{"compound": "arsenic vacancy (V_As) close to the interface of gallium-terminated GaAs(001) with Al2O3", "system": "distance into GaAs from interface 1 of 4.7 Å, interface 1 being the upper (001) face of GaAs with cation termination, against Al2O3, neighbours 4 Ga", "method": "HSE06 hybrid DFT", "remark": "one site in one model; the defect moves or rebonds away from this site; this method missed its lab check", "ε(-1/-3) − E_VBM, GaAs [eV]": 0.92, "trap level (-1/-3) below EC of GaAs [eV]": 0.33, "Fermi level above the amorphous Al2O3 VBM at which charge states -1 and -3 have equal formation energy [eV]": 3.66, "E_CBM(a-Al2O3) − ε(-1/-3) [eV]": 1.77}
{"compound": "V_O near the HfO2/GaAs(110) interface", "system": "0.8 Å into the amorphous HfO2 from interface 1, the upper (110) face of GaAs against HfO2, at a site bonded to 1 Ga + 2 Hf", "method": "TASK", "remark": "one site in one model; a metastable level in HSE06; the glass itself may hold the carrier; not converged with the cell's size; the same calculation in HSE06 missed its lab check", "ε(-1/-2) − E_VBM, GaAs [eV]": 1.09}